{"compound": "AlGaInAs3", "space_group": "Imm2, no. 44", "system": "(010) surface plane, 6.2 Å thick film", "method": "GGA-PBE", "theoretical Eg^dir [eV]": 0.859}